When hafnium titanium aluminum carbide (Hf₃TiAl₂C₂) [P3m1] is calculated with PBE, the near-Fermi-level density of states (DOS, window half-width ≈ 0.4 eV) is 0.346 states/eV per atom. We ran LDA on tin zinc oxide (SnZnO₂) [P4mm] (under 1.5 GPa pressure) and found that its near-Fermi-level density of states (DOS, window half-width ≈ 0.4 eV) is 0.135 states/eV per atom. We ran PBE+D3(BJ) on GaVTe4 [P2/m] (-1.5% uniaxial strain along [001], other dimensions held) and found that its near-Fermi-level density of states (DOS, window half-width ≈ 0.4 eV) is 0.589 states/eV per atom and its max. atomic spin moment ms is 1.106 μ_B. When zirconium titanium niobium nitride (ZrTi₄Nb₃N₈) [R3m] (uniaxial strain ∥ [0001]: +3%) is calculated with r2SCAN, the near-Fermi-level density of states (DOS, window half-width ≈ 0.4 eV) is 0.411 states/eV per atom, the strain-induced change in total energy is 9.650 meV atom⁻¹ and the uniaxial stress (+ tensile, − compressive) is 9.880 GPa. We ran r2SCAN on platinum silicide (Pt₆Si₅) [P2₁/m] (uniaxial strain ∥ [010]: -1%) and found that its near-Fermi-level density of states (DOS, window half-width ≈ 0.4 eV) is 0.149 states/eV per atom, its strain-induced change in total energy is 0.679 meV atom⁻¹ and its uniaxial stress (+ tensile, − compressive) is -1.511 GPa. When Ti3AlC2 [P63/mmc] is calculated with vdW-DF-cx, the near-Fermi-level density of states (DOS, window half-width ≈ 0.4 eV) is 0.319 states/eV per atom. We ran r2SCAN on ordered Ta₅Ge₁.₅Si₁.₅ [Fmm2] (uniaxial strain ∥ [100]: +2.4%) and found that its near-Fermi-level density of states (DOS, window half-width ≈ 0.4 eV) is 0.348 states/eV per atom. We ran LDA on NiSe2 [Pa-3] (+3% biaxial strain in the (111) plane) and found that its near-Fermi-level density of states (DOS, window half-width ≈ 0.4 eV) is 0.633 states/eV per atom. We ran PBEsol on ordered Hf₀.₂₅Zr₀.₇₅Si [Pmmn] and found that its near-Fermi-level density of states (DOS, window half-width ≈ 0.4 eV) is 0.472 states/eV per atom. When niobium palladium phosphide (Nb₄Pd₃P₈) [P-4m2] (under 12 GPa pressure) is calculated with AM05, the near-Fermi-level density of states (DOS, window half-width ≈ 0.4 eV) is 0.392 states/eV per atom. When copper nickel oxide (Cu₂NiO₃) [P4₂/mmc] (uniaxial [110] strain of +2.4%, laterally clamped) is calculated with LDA, the near-Fermi-level density of states (DOS, window half-width ≈ 0.4 eV) is 0.609 states/eV per atom, the strain-induced change in total energy is 3.552 meV atom⁻¹ and the uniaxial stress (+ tensile, − compressive) is 4.504 GPa. When Ni₇Ge₂Si₂ [P3m1] (under 8 GPa pressure) is calculated with PBEsol, the near-Fermi-level density of states (DOS, window half-width ≈ 0.4 eV) is 0.487 states/eV per atom. When molybdenum vanadium tungsten selenide (MoVW₂Se₈) [P2/m] is calculated with rev-vdW-DF2, the near-Fermi-level density of states (DOS, window half-width ≈ 0.4 eV) is 0.467 states/eV per atom. We ran r2SCAN on Ga₂NAs [Pm] and found that its near-Fermi-level density of states (DOS, window half-width ≈ 0.4 eV) is 0.075 states/eV per atom. When T′-La₂PdO₄ [I4/mmm] is calculated with PBE (remark: doubtful), the near-Fermi-level density of states (DOS, window half-width ≈ 0.4 eV) is 0.208 states/eV per atom. We ran LDA on YZn4Al8 [I4/mmm] and found that its near-Fermi-level density of states (DOS, window half-width ≈ 0.4 eV) is 0.438 states/eV per atom.